DFT results

- Cl-adsorbed Cu(111) (θ = 4.6 Cl/nm², initially adsorbate-free surface), removal of one surface atom as CuCl(g), in-plane supercell area: 0.66 nm2: RPBE//r2SCAN+rVV10 (remark: not checked against measurements; an upper bound) energy of removal at the most favourable site found, using surface ligands where any are needed 2.69 eV
- SnH3⁻ + I dissociation channel of electron attachment to an isolated SnH3I molecule: r2SCAN-D4//ωB97X-D3(BJ) (remark: not checked against measurements) thermodynamic threshold (T = 0 K) 0.87 eV
- TiN(100) (clean surface), reaction [C2H5O]* + MoCl5 → Cl* + [C2H5O]MoCl4 at a full inhibitor layer of ethanol (bound by EtOH → C2H5O* + ½ H2; 6.7 per nm²), surface cell area 1.78 nm², p = 10 Pa: transition-state theory on r2SCAN+rVV10 (remark: not checked against measurements; each molecule is taken to wait as the bound ion; from a constrained structure, not a true saddle; the adsorbed precursor is ionized, so this holds only at about one per cell; with estimated vibrations) Arrhenius activation energy of the reaction from the adsorbed state at 400 °C 1.65 eV, log₁₀ of the Arrhenius prefactor for the surface reaction starting from the adsorbed state, in s⁻¹, at 400 °C 10.8, log10(k/s⁻¹) from the adsorbed state at 400 °C -1.6
- OH-terminated amorphous SiO2 (4.1 OH nm⁻²), reaction O-H* + MoCl5 → O-MoCl4* + HCl at a full inhibitor layer of butyl(dimethylamino)dimethylsilane (bound by SiMe2(nBu)(NMe2) + H* → SiC6H15* + C2H7N; 2.1 per nm²), surface cell area 1.45 nm², p = 10 Pa: transition-state theory on r2SCAN+rVV10 (remark: not checked against measurements; from a constrained structure, not a true saddle; one patch of a glass that a learned potential made; the slab has a lower form; with estimated vibrations) log10 of the net turnover frequency in s⁻¹ at 250 °C, neglecting competing reactions -5.6, log10 of the net turnover frequency in s⁻¹ at 400 °C, neglecting competing reactions -4.5, log10 of the net turnover frequency in s⁻¹ at 550 °C, neglecting competing reactions -3.7
- gas-phase oxidative addition Rh(C2H4)(acac) + NH3 → RhH(C2H4)(acac)(NH2), acac: acetylacetonate: ωB97M-V//ωB97X-D3(BJ) Eckart transmission coefficient for the highest-energy transition state at 100 °C 1.6, Eckart transmission coefficient for the highest-energy transition state at 200 °C 1.3, Eckart transmission coefficient for the highest-energy transition state at 300 °C 1.2, Eckart transmission coefficient for the highest-energy transition state at 400 °C 1.2
- Ru2Al3 [I4/mmm], V_Ru–O complex, O adjacent to 5 Al: r2SCAN+rVV10 on rescaled r2SCAN geometries (remark: not checked against measurements) vacancy trapping energy of interstitial oxygen neglecting zero-point energy (positive when trapping is favorable) 2.71 eV, zero-point-corrected vacancy binding energy E_bind of interstitial O (ZPE from r2SCAN, positive when binding is favorable) 2.74 eV
- cyclo[C(CH3)CH2CH2CH2CH] surface species on iridium (211): detailed balance with unit sticking on optB88-vdW//rev-vdW-DF2 (remark: the same calculation in rev-vdW-DF2 missed its lab check on binding energies) log10(k_des/s⁻¹) at 200 °C -5.1, log10(k_des/s⁻¹) at 300 °C -1.1, log10(k_des/s⁻¹) at 400 °C 1.7
- bare Mo(110) slab, surface Mo atom (bonded to 2 H and 10 Mo, and to Si of the adsorbate; 0.1 Å above the adsorbate-free surface's top heavy atom; one of 2 alike) beside reacted SiH4 (split into SiH (on Mo) and 3 × H (on Mo)), θ = 0.89 nm⁻²: RPBE ΔSCF on r2SCAN+rVV10 geometries (remark: its lab check passed, but had no case like this; other products may be lower) Mo 3d5/2 binding energy (referenced to the Fermi level, calibrated to one measured line) 227.83 eV, Mo 3d5/2 binding energy shift relative to the substrate peak -0.07 eV
- extra Mg atom in amorphous SiOₓ with x = 1.5, 0 charge state, average over supercells: r2SCAN+rVV10 on r2SCAN geometries (remark: not checked against measurements; the glass is a bond-switching model; charge or spin leaves the guest in some cells; an electronic state is unsure; a lower path may be missing) overall barrier to travel 10 Å from the most stable position 2.56 eV
- bulk solid phase of InF3 [R-3c], etch reaction InF3(s) + CH3OH(g) → InF2(OCH3)(g) + HF(g): rev-vdW-DF2//r2SCAN+rVV10 (remark: only r2SCAN+rVV10 has a lab check's verdict) net reaction energy per atom removed 3.17 eV
- gaseous WOF3(AsH3), name: (arsine)trifluorooxotungsten: ωB97M-V//ωB97X-D3(BJ) (remark: not checked against measurements; a ground state's spin is unsure) AEA 1.29 eV
- reaction Al(N(CH3)2)(CH3)2* → Al(N(CH3)2)(CH3)* + CH3* on Al-terminated γ-TiAl(110): r2SCAN+rVV10//rev-vdW-DF2 (remark: the same calculation in rev-vdW-DF2 missed its lab check; no saddle was found on the path; the slab's lower magnetic state isn't used; the top lies below the separated reactants or products) proposed-path barrier height above the adsorbed initial state -0.04 eV, highest energy on the proposed pathway, relative to the vapor-phase reactant -2.03 eV
- unmodified (10-10) surface of B4-type (wurtzite) ZnO, reaction ZnCl2* + CO(g) → ZnCl2(CO)* at a top Zn atom (originally bonded to 3 O), in-plane supercell area: 1.34 nm2: rev-vdW-DF2//r2SCAN+rVV10 (remark: not checked against measurements; a state may be metastable) ΔE of ligand uptake -0.25 eV
- tetragonal (P42/nmc) ZrO2 with Be on 3.12% of the cation sites and compensating vacancies on 1.56% of the O sites, clamped to the polar phase's (001) plane at -2% biaxial strain, in its own lowest orientation, one quasi-random Zr31BeO63 cell: DFT (r2SCAN) (remark: not checked against measurements) short lattice constant of the pseudocubic cell 4.987 angstrom, intermediate pseudocubic lattice constant 5.128 angstrom, longest pseudocubic lattice parameter 5.180 angstrom
- amorphous In-Ga-Zn oxide (In:Ga:Zn = 2:1:2), O atom (bonded to 2 In and 2 Zn at 1.97 to 2.18 Å), defect-free, quenched sample 4: r2SCAN with semicore states (remark: such values missed their lab check; a learned potential made the glass) ¹⁷O quadrupolar coupling constant C_Q -1.82 MHz
- monoclinic (P21/c) Hf0.5Zr0.5O2 with Sr on 3.12% of the cation sites and compensating vacancies on 1.56% of the O sites, clamped to the polar phase's (001) plane at -1% biaxial strain, in its own lowest orientation, one quasi-random Zr16Hf15SrO63 cell: r2SCAN+rVV10 (remark: not checked against measurements) computed electronic band gap (counting any defect levels) 4.29 eV
- beta-Si3N4, V_N, charge +2, spin 1/2, on the N site with 3 Si at a mean 1.73 Å, about Cs symmetry, nucleus: N with 3 Si at 1.68 to 1.76 Å, 4.71 Å from the atom with the most spin: PBEsol on HSE06 geometries (remark: this charge is never the stable one) isotropic ¹⁴N hfcc 11.2 MHz, ¹⁴N anisotropic hyperfine constant b (A∥ = a + 2b) 2.00 MHz, ¹⁴N nuclear quadrupole coupling constant -1.77 MHz, integrated spin magnetization in the atom's Voronoi volume 0.042 electrons
- Ga(NH2)⁺ + NH2⁻ channel in the electron-impact ion-pair dissociation of gas-phase Ga(NH2)2: B2GP-PLYP-D3(BJ)//ωB97X-D3(BJ) (remark: not checked against measurements) thermodynamic threshold (T = 0 K) 9.50 eV
- Si3Ge (P-4m2) doped with aluminum to 3.8×10²⁰ cm⁻³ (1.04% of the silicon sites), ordered alloy, periodic array of neutral dopants, site beside 2 Si and 2 Ge, at the undoped r2SCAN lattice, site symmetry mm2, no spin-orbit coupling: TASK on r2SCAN geometries (remark: not checked against measurements; another form is close in energy, and other methods may prefer it) E_V − E_F 0.200 eV, ε_c − ε_F 0.910 eV
- surface reaction BBB* → B2* + B* on the Ni-terminated δ-Ni2Si(100) surface (axes b < a < c): RPBE//rev-vdW-DF2 (remark: not checked against measurements) surface reaction energy ΔE, each adsorbate in its own cell 0.60 eV
- gas-phase dissociative electron attachment e⁻ + CuH(hfac) → CuH + hfac⁻, hfac: hexafluoroacetylacetonato: ωB97M-V//ωB97X-D3(BJ) (remark: not checked against measurements) thermodynamic threshold (T = 0 K) -1.27 eV
- Ta2Si [I4/mcm], 0.2 at.% excess Si: r2SCAN + transition-state theory with r2SCAN vibrations (remark: this method missed its lab check on diffusion in compounds; a lower path may exist) Arrhenius activation energy of the c-axis mass-transport diffusion coefficient of Ta (not the tracer coefficient) at 300 °C 4.47 eV, log10 D_Ta (cm²/s) at 100 °C, ∥ c, net transport, not tracer -65.0, log10 D_Ta (cm²/s) at 300 °C, ∥ c, net transport, not tracer -44.0, log10 D_Ta (cm²/s) at 400 °C, ∥ c, net transport, not tracer -38.1, pre-exponential factor of the net-transport (non-tracer) diffusion coefficient of Ta along the c axis 2e-05 cm²/s, activation volume ΔV* of the net-transport diffusion coefficient of Ta along c (not the tracer coefficient) 0.99 atomic volumes
- pair of N-on-S defects facing each other across a suspended 2H-WS2 monolayer: hybrid DFT (HSE06) (remark: not checked against measurements) neutral-defect formation energy versus N2(g) and α-S 3.85 eV
- bare m-ZrO2(-111) with adsorbed SiCl4, adsorbed without dissociation, 0.75/nm²: RPBE-D3//r2SCAN+rVV10 (remark: not checked against measurements; at best metastable, as a reacted form is lower in r2SCAN+rVV10) E_ads (negative for stable adsorption) -1.14 eV
- anatase TiO2(101) after O-to-Br exchange of 5.2 O atoms/nm² (2 Br per O removed), starting from the clean surface, removal of one surface atom as TiBr4(g), in-plane supercell area: 1.16 nm2: r2SCAN+rVV10 (remark: not checked against measurements; a rebuilt layer, which a real surface needn't reach; an upper bound) energy of removal at the most favourable site found, using surface ligands where any are needed 4.12 eV
- gas-phase dissociative ionization e⁻ + BBr3(py) → BBr2(py)⁺ + Br + 2 e⁻, py: pyridine: ωB97M-V//ωB97X-D3(BJ) (remark: not checked against measurements) thermodynamic threshold (T = 0 K) 8.98 eV
- BMe3 adsorbed on hydroxylated α-Al2O3(0001), with 15.3 bridging OH per nm², adsorbed without dissociation, 0.73/nm²: r2SCAN+rVV10 Bader charge on the adsorbate (net, positive for electron loss) -0.03 e, adsorption-induced change in vacuum level, ΔE_vac 0.61 eV
- Si, Re_i, charge 0, spin 1/2, about D2 symmetry, nucleus: Si with 4 Si at 2.35 to 2.36 Å, 5.95 Å from the atom with the most spin, mean of 4 alike: hybrid DFT (HSE06) (remark: sensitive to the k-mesh) integrated spin magnetization in the atom's Voronoi volume 0.009 electrons, integrated s spin density inside the atomic PAW sphere 0.002 electrons, atomic p spin population ρ_p (PAW sphere) 0.002 electrons
- amorphous InGaZnO4, Ga atom (bonded to 5 O; 3.96 Å from the defect) at an O vacancy holding one H (charge +1; as H on metal; the missing O was bonded to 2 In, 1 Ga and 1 Zn; nearest metals Ga at 1.7 Å, In at 2.4 Å, Zn at 2.6 Å, In at 2.8 Å and Zn at 3.2 Å): DFT (r2SCAN) (remark: not checked against measurements; a learned potential made the glass; without the cell's charged background, about 0.2 eV higher per unit of positive charge; with the core hole its sign may differ) initial-state Ga 1s core-level shift (CLS) from the mean Ga binding energy in the defect-free film 0.10 eV, defect-induced initial-state shift in the Ga 1s binding energy of the same atom -0.03 eV
- first intermediate in the aqueous cleavage of the Sn-O bond of Sn(OH)3-OSn(OH)3 (a cluster model of SnO2) by H2O2 (keeping its O-O bond), 3 further explicit waters, etchant at 1 mol/L, a path on which the metal first binds the new group; at this point: with the bond whole and a new group other than water on the metal: B3LYP-D4/C-PCM r(Sn–O_leaving) 2.119 angstrom
- amorphous HfO2 with a surface OH density of 6.7 nm⁻², Cl atom (bonded to Zr, and to Hf of the surface; Cl-Zr 2.66 Å, Cl-surface Hf 2.68 Å) of intact adsorbed ZrCl4, θ = 0.84 nm⁻²: PBEsol ΔSCF on r2SCAN+rVV10 geometries (remark: not checked against measurements; one small patch, and a learned potential made the glass; a bond of the surface opens) Cl 2p3/2 binding energy minus that of Cl bonded to Zr in gaseous ZrCl4 -2.96 eV
- amorphous In-Zn oxide (In:Zn = 5:1), In atom (neighbours O at 2.02, 2.08, 2.13, 2.14 and 2.28 Å; nearest metal Zn at 3.03 Å; 2.6 Å from the defect) at an O vacancy (charge +2; the missing O was bonded to 4 In; nearest metals In at 2.3 Å, In at 2.5 Å, In at 2.6 Å, In at 2.7 Å and Zn at 3.2 Å): LAK ΔSCF on r2SCAN geometries (remark: not checked against measurements; a learned potential made the glass; without the cell's charged background, about 0.2 eV higher per unit of positive charge) ΔBE(In 3d) relative to the In mean in the defect-free film -0.13 eV